CuAu-type GaInAs2, As_Ga defect, alloy with ordered site occupancies, energetically preferred defect structure taken separately for each charge | DD-r2SCAN (remark: not checked against measurements) | lowest principal elastic dipole moment at charge +2 and E_F = E_v (positive sign: defect expands the lattice): 0.3 eV | middle eigenvalue of the elastic dipole tensor, charge state +2, E_F at the valence band maximum (positive for lattice expansion): 5.2 eV | maximum eigenvalue of the elastic dipole tensor P_ij for q = +2 and E_F = E_VBM (positive = expansive): 5.2 eV
CHCHO adsorbed on Ni(111) | r2SCAN+rVV10//rev-vdW-DF2 (remark: the same calculation in rev-vdW-DF2 missed its lab check) | formation energy taking CH4(g), H2O(g) and H2(g) as reference states: 2.48 eV
gas-phase reaction Li(NEtMe) → LiH + MeN=CHMe | CCSD(T)//PBE0-D3(BJ) (remark: not checked against measurements) | reaction enthalpy at 298 K: 135.8 kJ mol⁻¹
decomposition of HfNCl2* into HfCl2* and N* over Hf/N-terminated HfN(100) | rev-vdW-DF2 | stretched Hf-N bond length in the TS geometry (bond breaking): 2.84 angstrom | magnitude of the imaginary vibrational wavenumber at the saddle point, slab kept rigid: 90 cm-1 | Q_ads^TS (Bader, net): -1.42 e | ZPE difference between transition state and initial state: -0.04 eV
reaction of Co(CH2CHCH2)(CO)3 with HCl to form CoCl(CO)3 and CH3CHCH2 in the gas phase | ωB97M-V//ωB97X-D3(BJ) (remark: this method missed its lab check on transition metals' reaction enthalpies) | enthalpy of reaction at 298 K: -82.9 kJ mol⁻¹ | reaction Gibbs free energy (T = 100 °C, p = 1 bar): -109.9 kJ mol⁻¹ | reaction Gibbs free energy (T = 200 °C, p = 1 bar): -116.7 kJ mol⁻¹ | reaction Gibbs free energy (T = 300 °C, p = 1 bar): -123.3 kJ mol⁻¹ | reaction Gibbs free energy (T = 400 °C, p = 1 bar): -129.8 kJ mol⁻¹
otherwise H-covered Si(001)-2×1 with rebonded SB steps, reaction PH3(g) → PH2* + H* (dissociative adsorption) at the two atoms of the upper terrace's last dimer (bare Si and bare Si), 4.73 nm² cell | transition-state theory on HSE06-D3(BJ)//r2SCAN+rVV10 with a ωB97M-V cluster correction (remark: r2SCAN+rVV10 missed its lab check on barriers) | base-10 logarithm of the rate constant (s⁻¹) at 800 °C, with the adsorbed state as the initial state: 9.3 | base-10 logarithm of the rate constant (s⁻¹) at 1000 °C, with the adsorbed state as the initial state: 9.8
substitutional Cu on one Si site 3.1 Å below the Si-terminated PtSi(011) surface, shortest axis b, longest axis c | RPBE on rescaled rev-vdW-DF2 geometries (remark: the same calculation in rev-vdW-DF2 missed its lab check on pure metals) | ΔE_sub (Cu from Cu(s), Si to Si(s)): 0.65 eV | E_segr from a like site at 5.1 Å depth to this site (negative if exothermic): 0.13 eV
reaction Cu(hfac)(cod)* + H* → Cu(cod)* + Hhfac* on Cu(111), Hhfac: hexafluoroacetylacetone (enol), cod: 1,5-cyclooctadiene, hfac: hexafluoroacetylacetonate | optB88-vdW//rev-vdW-DF2 (remark: the same calculation in rev-vdW-DF2 missed its lab check; DFT didn't follow the whole path) | activation energy relative to the separately adsorbed reactants: 0.67 eV
gaseous AlH2(NMe2), name: (dimethylamido)dihydridoaluminium | ωB97X-D3(BJ) | net Hirshfeld charge on the Al atom: 0.50 e | Hirshfeld partial charge of each terminal H ligand at the Al center: -0.16 e | Hirshfeld partial charge of the N(CH3)2 ligand: -0.18 e
interstitial oxygen near the interface between amorphous Al2O3 and the underlying amorphous InGaZn4O7, 7.0 Å into the amorphous InGaZn4O7 from interface 2, bonded to 1 In + 3 Zn at charge +2, bonded to 1 Ga + 2 In + 1 Zn at charge -2 | TASK (remark: one site in one model; a metastable level in HSE06; the glass itself may hold the carrier; the defect moves or rebonds away from this site; not converged with the cell's size; the same calculation in HSE06 missed its lab check) | (-1/-2) charge transition level above the VBM of amorphous InGaZn4O7: 0.30 eV
the gas-phase reaction GeEt4 + HF → GeEt3F + C2H6 | transition-state theory on ωB97M(2)//PBE0-D3(BJ) (remark: not checked against measurements; the barrier from the reactants' complex may be much higher) | log10 of the rate per molecule in s⁻¹ at a co-reactant partial pressure of 100 Pa and 200 °C: -13.4 | log10 of the rate per molecule in s⁻¹ at a co-reactant partial pressure of 100 Pa and 300 °C: -10.5 | log10 of the rate per molecule in s⁻¹ at a co-reactant partial pressure of 100 Pa and 400 °C: -8.4
hexagonal Al5W [P6_322, #182], (10-12) facet, outer planes as cut: AlW/Al2/Al2/Al2 at depths of 0.0/0.5/1.0/1.5 Å | r2SCAN+rVV10//rev-vdW-DF2 (remark: not checked against measurements) | work function Φ: 4.1 eV
the reaction HCOOH* + Br* → HCOO* + HBr* on Mo(321) | r2SCAN+rVV10//rev-vdW-DF2 (remark: not checked against measurements) | reaction energy for separately adsorbed reactants and products: 1.50 eV
MgO, H_i defect, charge +1, C3v symmetry, local vibrational mode: the 2nd highest of 2, a bend or wag of H across its bond to O, 2-fold degenerate | r2SCAN | harmonic vibrational frequency: 1117 cm-1 | harmonic LVM frequency ω after D-for-H substitution at the defect: 826 cm-1
diffusion of Cu along the fcc Al Σ5 (210)[001] symmetric tilt GB | RPBE (remark: the same calculation in r2SCAN missed its lab check) | energy of Cu in the substitutional position above its ground-state configuration there: 0.23 eV | energy difference between the substitutional Cu–vacancy pair on Al sites and the most stable state of Cu there: 0.44 eV | energy penalty for Cu as an interstitial or interstitialcy relative to its most stable state there: 0.00 eV
(Be, F) co-doped rutile TiO2 with 1 Be replacing Ti and 2 F replacing O in 8 formula units, most stable configuration found, fully relaxed cell, monoclinic Cm, parent rutile axes with a ≤ b, monodomain, constant strain, T = 0 K | r2SCAN+rVV10 with PBEsol's Born charges and ε∞ (remark: this method missed its lab check; the cell is polar, so this may be a frozen ferroelectric's response; undoped rutile TiO2 comes out much too soft) | average static permittivity ⟨ε_s⟩: 79.0 | a-axis static dielectric constant: 82.1 | static permittivity ε_b: 66.4 | total (ionic + electronic) dielectric constant in the c direction: 88.3